formula; space group; case; functional; calculated band gap [eV]
ScYGaN₃; P3m1; cell parameters taken from ScInGaN₃; GW (G₀W₀@PBE); 1.49
GeSSe; -; ultrathin sheet, cell parameters taken from HfSSe; WC; 0.33
Ti₂N₂O; Cmc2₁; -; GW (G₀W₀@PBE); 3.53
magnesium sulfide; P6₃mc; -; GGA-PBEsol; 3.22
Sr2RuFeO6; Fm-3m; -; HSE; 1.48
W₄S₃Se₅; P3m1; -2% equibiaxial strain in (0001); HSE06@PBE; 1.22
LaIn2Sn; P4/mmm; -; GGA-PBE; 0.00
MoSTe; P3̄m1; -; optB88-vdW; 0.00
Ru4PdNi3Si4; Pm; -1% uniaxial strain along [010]; GGA-PBEsol; 0.00
TaWN₂; P3m1; +3% equibiaxial strain in (0001); LDA; 0.00
Ga₂Al₃P₂As₃; R3m; -; GGA-PBE; 1.02
rhombohedral molybdenum disulfide; -; -; HSE06@PBE; 1.40